Computed values

formula; space group; case; method; remark; ΔE relative to the P2/m configuration [meV atom⁻¹]
MgCdScN; Pm; Pm atomic arrangement with 33% mixed pairs; PBEsol; -; -9.842
ScAgSn2Se4; P1; -; PBEsol; -; -21.94
ordered Sc0.625Ga0.375N; Cmm2; -; vdW-DF-cx; doubtful: it includes the strain energy of another functional's geometry; -1.428
CaPbSn2Te4; Imma; Imma order with 46% unlike pairs; mBEEF; doubtful: it includes the strain energy of another functional's geometry; 0.006
La4PtSeS2; Imma; Imma atomic arrangement with 46% mixed pairs; r²SCAN+SOC; doubtful: it includes the strain energy of another functional's geometry; 0.630
SrCd2YTe4; Imma; Imma order with 46% unlike pairs; r2SCAN; -; 0.323
Li2YScTe4; Cmmm; -; PBEsol; -; 87.92
ZrPtS4; P-1; -; LDA; doubtful: it includes the strain energy of another functional's geometry; -42.23
ordered MgHf0.5Ti0.5N2; P1; -; r²SCAN+rVV10; doubtful: it includes the strain energy of another functional's geometry; -4.571
Ca2LaInS4; Cmmm; -; vdW-DF-C09; doubtful: it includes the strain energy of another functional's geometry; -5.411